{"formula": "TiNb2Mo4", "sg": "Cm", "case": "neutral Ti vacancy, 28-atom cell", "xc": "WC", "density of states within about 0.4 eV of the Fermi energy [states/eV per atom]": 0.842}
{"formula": "L11 PtCu", "sg": "R-3m", "case": "(10-10) surface, 4.7 Å film", "xc": "PBE", "average nearest-neighbor distance [Å]": 2.562, "film thickness t from the outermost nuclear positions [Å]": 3.762, "shortest interatomic contact [Å]": 2.508}
{"formula": "2H delafossite CuAlO2", "case": "neutral Al-on-Cu antisite, 32-atom cell, from the pure elements", "xc": "PBEsol", "defect formation enthalpy ΔHf [eV]": -0.5}
{"formula": "AlSb", "sg": "P3m1", "lab value": "AlSb (phase not stated): band gap = 1.6 eV (indirect, approximate absorption edge, optical absorption)", "xc": "r2SCAN", "calculated largest energy gap near the Fermi level [eV]": 1.380, "calculated energy gap between occupied and unoccupied states [eV]": 1.380}
{"formula": "MgZnNF", "sg": "P-6m2", "case": "(11-20) surface, 5.3 Å film", "xc": "PW91", "valence band maximum below the vacuum level [eV]": 4.6}
{"formula": "Sc2Al3InN6", "sg": "C2/m", "xc": "LDA", "CBM effective mass [mₑ]": 0.34}
{"formula": "CrF2", "sg": "P21/c", "case": "(010) surface, 11.6 Å film", "xc": "SCAN", "remark": "doubtful: it includes the strain energy of another functional's geometry", "surface energy per unit area [J/m2]": 1.1}
{"formula": "Pd4S", "sg": "P-421c", "case": "(100) surface, 5.1 Å film", "xc": "SevenNet-l3i5 (machine-learned potential)", "surface energy per unit area [J/m2]": 0.7}
{"formula": "diamond cubic Si", "case": "(111) surface, 9.4 Å film, hydrogen-capped", "xc": "PBEsol", "nucleus-to-nucleus film thickness excluding hydrogen atoms [Å]": 6.999, "shortest distance between non-H atoms [Å]": 2.344}
{"formula": "Rh2S3", "case": "thin (0001)-oriented layer, about 8 Å thick, with Al for the outermost Rh", "xc": "WC", "valence band maximum below the vacuum level [eV]": 6.1}
{"formula": "Hf4ZnSn", "sg": "C2/m", "case": "(010) surface, 3.6 Å film", "xc": "PET-OMat-S (machine-learned potential)", "surface energy per unit area [J/m2]": 1.6}
{"formula": "rock-salt LiBr", "sg": "Fm-3m", "case": "(001) surface, 13.8 Å film", "xc": "r2SCAN", "CBM depth below vacuum [eV]": 1.2}
{"formula": "ordered Si1.5Ge0.5C", "sg": "Pmm2", "case": "neutral Si-on-Ge antisite, 24-atom cell, from the pure elements", "xc": "revPBE", "remark": "doubtful: it includes the strain energy of another functional's geometry", "defect formation enthalpy ΔHf [eV]": -0.3}
{"formula": "Y2CH2", "sg": "P-3m1", "case": "Si substituting for C, 1 in 6", "xc": "SCAN", "density of states within about 0.4 eV of the Fermi energy [states/eV per atom]": 0.189}
{"formula": "ordered Hf0.5Zr0.5WN2O2", "sg": "P1", "xc": "PBEsol", "mixing energy relative to HfWN2O2 and ZrWN2O2 in the Pc structure [meV atom⁻¹]": 0.136}
{"formula": "TaN", "sg": "P63/mmc", "case": "(10-10) surface, 10.0 Å film", "xc": "PBEsol", "average nearest-neighbor distance [Å]": 2.173, "film thickness t from the outermost nuclear positions [Å]": 8.755, "shortest interatomic contact [Å]": 2.105}